{"compound": "rhombohedral GeCSi₆", "space_group": "R3", "method": "LDA (VWN)", "electronic density of states near the Fermi level (within about 0.4 eV) [states/eV per atom]": 0.140}
{"compound": "trigonal Ge₂Y₂Te₅", "space_group": "P-3m1", "system": "neutral missing Te atom (next to 3 Ge and 3 Y), 36-atom host supercell", "method": "HSE06@PBE", "remark": "doubtful", "computed widest DOS gap near the Fermi level E_F [eV]": 1.068}
{"compound": "cubic VC", "method": "DFT-r2SCAN", "E_form [eV/atom]": -0.6, "measured": "formation enthalpy -100.9 kJ/mol (NaCl type)"}
{"compound": "diamond-cubic Ge", "system": "Al at a substitutional site, 1 in every 32 substituted", "method": "DFT-PBEsol", "computed occupied-unoccupied gap [eV]": 0.000}
{"compound": "CuAu-ordered GaP₀.₅As₀.₅", "system": "neutral missing As atom, 32-site supercell, all Δμ = 0 relative to the elemental phases", "method": "rSCAN", "remark": "doubtful: it includes the strain energy of another functional's geometry", "defect formation enthalpy ΔH_f [eV]": 3.6}
{"compound": "orthorhombic TaNbO₅(100) surface", "space_group": "Pmn2₁", "system": "9.6 Å thick", "method": "HSE06@PBE", "ionization potential (IP) [eV]": 7.4}
{"compound": "monoclinic Ti₆CN₅", "space_group": "C2/m", "method": "DFT-PBE", "E_form [eV/atom]": -1.6}
{"compound": "hexagonal ordered W₀.₅Mo₀.₅Te₂", "space_group": "P-6m2", "system": "In substitutional on Mo, 1 in every 4 substituted", "method": "HSEsol", "computed occupied-unoccupied gap [eV]": 0.000}
{"compound": "Sc2VN3", "space_group": "P-3m1", "method": "PET-MAD-S 1.6 (machine-learned potential)", "stiffness matrix element C44 [GPa]": 180.2, "ν (Hill average)": 0.219, "longitudinal wave speed c_L in a polycrystal [km/s]": 9.718, "S-wave velocity of the polycrystalline material [km/s]": 5.830, "Debye characteristic temperature from elastic data [K]": 885.7}
{"compound": "TiTaGe2Si2", "space_group": "C2", "method": "PET-OMAD-S (machine-learned potential)", "frequency of the lowest Γ-point optical mode (negative values denote imaginary frequencies) [cm-1]": 132.1}
{"compound": "orthorhombic GaAl₅As₆", "space_group": "Pmm2", "method": "DFT-PBE", "cell volume per atom [Å³/atom]": 24}
{"compound": "trigonal Te(0001) surface", "space_group": "P3₁21", "system": "13.9 Å thick", "method": "DFT (LDA)", "surface energy γ [J m⁻²]": 0.7}
{"compound": "ferroelectric LiTaO3", "space_group": "R3c", "system": "(11-20) surface, 5.1 Å film", "method": "vdW-DF-C09", "conduction band minimum below the vacuum level [eV]": 2.5}
{"compound": "GeSi7", "space_group": "R3", "system": "neutral Si-on-Ge antisite, 32-atom cell, Ge-rich", "method": "DFT (LDA)", "remark": "doubtful: it includes the strain energy of another functional's geometry", "defect formation enthalpy ΔH_f [eV]": -0.2}
{"compound": "Li2AuGa", "space_group": "F-43m", "method": "DFT-PBEsol", "electronic density of states near the Fermi level (within about 0.4 eV) [states/eV per atom]": 0.294}
{"compound": "tetragonal PbSiC₂", "space_group": "P-4m2", "system": "Ge substitutional on Si, 1 in every 8 substituted", "method": "LAK", "remark": "doubtful: it includes the strain energy of another functional's geometry", "substitution energy E_sub [eV]": 1.0}